DFT results

Task: estimate the r²SCAN-D4//ωB97X-D3(BJ) result for the gas-phase ion-pair formation e⁻ + Rh(Me-amd) → Rh⁺ + Me-amd⁻ + e⁻ (Me-amd: N,N'-dimethylacetamidinato) (remark: not checked against measurements; a ground state's spin is unsure; an atom's spin-orbit lowering may be too small).
Answer: reaction threshold energy from thermochemistry at 0 K 8.95 eV

Q: What does B2GP-PLYP-D3(BJ)//ωB97X-D3(BJ) give for H-atom loss on electron ionization of gaseous CF$_{2}$=CH (products: CF$_{2}$C⁺ + H + 2 e⁻) (parent molecule: 2,2-difluorovinyl radical) (remark: not checked against measurements)?
A: The reaction threshold energy from thermochemistry at 0 K is 15.14 eV.

Q: What does ωB97M-V//ωB97X-D3(BJ) give for Br atom elimination from IrClBr upon gas-phase electron capture to leave the IrCl⁻ anion (remark: not checked against measurements; a ground state's spin is unsure)?
A: The reaction threshold energy from thermochemistry at 0 K is 1.56 eV.

Task: estimate the B2GP-PLYP-D3(BJ)//ωB97X-D3(BJ) result for the gas-phase dissociative ionization e⁻ + GeMe2Br2 → GeMeBr2⁺ + CH3 + 2 e⁻ (remark: not checked against measurements).
Answer: reaction threshold energy from thermochemistry at 0 K 10.70 eV

Task: estimate the B2GP-PLYP-D3(BJ)//ωB97X-D3(BJ) result for the gas-phase dissociative electron attachment e⁻ + MeCH=NH → HCNH + CH3⁻ (parent molecule: ethanimine) (remark: not checked against measurements).
Answer: reaction threshold energy from thermochemistry at 0 K 3.77 eV

Task: estimate the PBE0-D3(BJ)//ωB97X-D3(BJ) result for the process e⁻ + CrO$_{2}$(OH)$_{2}$ → CrO$_{2}$(OH)⁻ + OH (DEA, gas phase) (remark: not checked against measurements; the double hybrid and the other functionals disagree).
Answer: reaction threshold energy from thermochemistry at 0 K 0.60 eV

Task: estimate the r²SCAN-D4//ωB97X-D3(BJ) result for the MoO$_{2}$ + O⁺ + 2e⁻ channel in the electron ionization of gas-phase MoO$_{3}$ (remark: not checked against measurements).
Answer: reaction threshold energy from thermochemistry at 0 K 19.76 eV

Task: estimate the ωB97M-V//ωB97X-D3(BJ) result for electron-impact ion-pair formation from gas-phase AlH$_{2}$I giving AlHI⁺ and H⁻ (remark: not checked against measurements).
Answer: reaction threshold energy from thermochemistry at 0 K 9.82 eV

Q: What does PBE0-D3(BJ)//ωB97X-D3(BJ) give for the dissociative (e,2e) reaction of gas-phase ZnCl(OCH$_{2}$CF$_{3}$) leading to neutral ZnCl and structurally rearranged OCH$_{2}$CF$_{3}$⁺ (remark: not checked against measurements)?
A: The reaction threshold energy from thermochemistry at 0 K is 11.46 eV.

Task: estimate the PBE0-D3(BJ)//ωB97X-D3(BJ) result for Cl atom elimination from LuCl$_{2}$ upon gas-phase electron capture to leave the LuCl⁻ anion (remark: not checked against measurements).
Answer: reaction threshold energy from thermochemistry at 0 K 4.11 eV

Task: estimate the B2GP-PLYP-D3(BJ)//ωB97X-D3(BJ) result for the gas-phase ion-pair formation e⁻ + SiH3(nPr) → SiH2(nPr)⁺ + H⁻ + e⁻ (remark: not checked against measurements).
Answer: reaction threshold energy from thermochemistry at 0 K 10.24 eV

Task: estimate the ωB97M-V//ωB97X-D3(BJ) result for dissociative electron attachment to gas-phase TiCl$_{3}$(O$_{2}$CH) forming O$_{2}$CH⁻ and TiCl$_{3}$ (remark: not checked against measurements).
Answer: reaction threshold energy from thermochemistry at 0 K 0.32 eV

Q: What does r²SCAN-D4//ωB97X-D3(BJ) give for the CF$_{2}$I + Br⁺ + 2e⁻ channel in the electron ionization of gas-phase CF$_{2}$BrI?
A: The reaction threshold energy from thermochemistry at 0 K is 14.39 eV.

Task: estimate the ωB97M-V//ωB97X-D3(BJ) result for the gas-phase dissociative ionization e⁻ + ZnH(OSiMe3) → Zn(OSiMe3) + H⁺ + 2 e⁻ (remark: not checked against measurements).
Answer: reaction threshold energy from thermochemistry at 0 K 16.98 eV

Task: estimate the CCSD(T)//ωB97X-D3(BJ) result for the gas-phase dissociative ionization e⁻ + GaFBr → GaF + Br⁺ + 2 e⁻ (remark: not checked against measurements).
Answer: reaction threshold energy from thermochemistry at 0 K 12.93 eV

Q: What does PBE0-D3(BJ)//ωB97X-D3(BJ) give for the gas-phase dissociative electron attachment e⁻ + RhI(CO)3 → Rh(CO)3⁻ + I (remark: not checked against measurements)?
A: The reaction threshold energy from thermochemistry at 0 K is 0.41 eV.

Task: estimate the CCSD(T)//ωB97X-D3(BJ) result for the gas-phase dissociative ionization e⁻ + MoO2(OMe) → MoO(OMe) + O⁺ + 2 e⁻ (remark: not checked against measurements; a large triples correction).
Answer: reaction threshold energy from thermochemistry at 0 K 19.91 eV

Task: estimate the ωB97M-V//ωB97X-D3(BJ) result for the gas-phase dissociative electron attachment e⁻ + GeH2(iBu) → GeH(iBu) + H⁻ (remark: not checked against measurements).
Answer: reaction threshold energy from thermochemistry at 0 K 1.55 eV

Task: estimate the CCSD(T)//ωB97X-D3(BJ) result for the gas-phase dissociative ionization e⁻ + AsClBr → AsCl⁺ + Br + 2 e⁻ (remark: not checked against measurements).
Answer: reaction threshold energy from thermochemistry at 0 K 11.46 eV

Task: estimate the B2GP-PLYP-D3(BJ)//ωB97X-D3(BJ) result for the gas-phase dissociative ionization e⁻ + Ta(NtBu)H → TaH + NtBu⁺ (rearranged) + 2 e⁻ (remark: not checked against measurements; a ground state's spin is unsure; lacks the spin-orbit correction).
Answer: reaction threshold energy from thermochemistry at 0 K 12.48 eV

Q: What does CCSD(T)//ωB97X-D3(BJ) give for the gas-phase dissociative electron attachment e⁻ + TeMe(vinyl) → TeMe + C2H3⁻ (remark: not checked against measurements)?
A: The reaction threshold energy from thermochemistry at 0 K is 1.95 eV.

Q: What does CCSD(T)//ωB97X-D3(BJ) give for F atom elimination from CoOF$_{2}$ upon gas-phase electron capture to leave the CoOF⁻ anion (remark: not checked against measurements; some of this molecule's thresholds have a large triples correction)?
A: The reaction threshold energy from thermochemistry at 0 K is 0.22 eV.

Q: What does r²SCAN-D4//ωB97X-D3(BJ) give for the BiO + Cl⁺ + 2e⁻ channel in the electron ionization of gas-phase BiOCl (remark: not checked against measurements)?
A: The reaction threshold energy from thermochemistry at 0 K is 16.00 eV.

Task: estimate the r²SCAN-D4//ωB97X-D3(BJ) result for the gas-phase ion-pair formation e⁻ + Ru(CO)3(NCMe) → Ru(CO)3⁻ + MeCN⁺ + e⁻ (NCMe: acetonitrile) (remark: not checked against measurements).
Answer: reaction threshold energy from thermochemistry at 0 K 11.21 eV

Task: estimate the ωB97M-V//ωB97X-D3(BJ) result for e + AsCl$_{2}$Br → Cl + AsClBr+ + 2e (dissociative ionization, gas phase) (remark: not checked against measurements).
Answer: reaction threshold energy from thermochemistry at 0 K 11.62 eV

Q: What does CCSD(T)//ωB97X-D3(BJ) give for e + RuBr(CO)$_{2}$ → Br + Ru(CO)$_{2}$+ + 2e (dissociative ionization, gas phase) (remark: not checked against measurements)?
A: The reaction threshold energy from thermochemistry at 0 K is 10.94 eV.

Task: estimate the PBE0-D3(BJ)//ωB97X-D3(BJ) result for the gas-phase dissociative ionization e⁻ + SeCl(OiPr) → SeCl⁺ + OiPr + 2 e⁻ (remark: not checked against measurements).
Answer: reaction threshold energy from thermochemistry at 0 K 11.58 eV

Q: What does r²SCAN-D4//ωB97X-D3(BJ) give for the Si(NiPr$_{2}$) + H⁺ + 2e⁻ channel in the electron ionization of gas-phase SiH(NiPr$_{2}$) (remark: not checked against measurements)?
A: The reaction threshold energy from thermochemistry at 0 K is 16.67 eV.

Q: What does r²SCAN-D4//ωB97X-D3(BJ) give for the gas-phase dissociative ionization e⁻ + ZrCl4(NH3) → ZrCl3(NH3)⁺ + Cl + 2 e⁻ (remark: not checked against measurements)?
A: The reaction threshold energy from thermochemistry at 0 K is 10.98 eV.

Task: estimate the B2GP-PLYP-D3(BJ)//ωB97X-D3(BJ) result for the gas-phase electron-impact dissociative ionization e + Pt(OAc)$_{2}$ → Pt(OAc)⁺ + OAc + 2e (remark: not checked against measurements).
Answer: reaction threshold energy from thermochemistry at 0 K 12.82 eV

Q: What does r²SCAN-D4//ωB97X-D3(BJ) give for the gas-phase dissociative electron attachment e⁻ + HfCp2F2 → HfCp2F + F⁻ (remark: not checked against measurements)?
A: The reaction threshold energy from thermochemistry at 0 K is 2.96 eV.

Task: estimate the r²SCAN-D4//ωB97X-D3(BJ) result for the gas-phase ion-pair formation e⁻ + Nb(NtBu)(NEt2)3 → Nb(NtBu)(NEt2)2⁻ + NEt2⁺ (rearranged) + e⁻ (remark: not checked against measurements).
Answer: reaction threshold energy from thermochemistry at 0 K 8.25 eV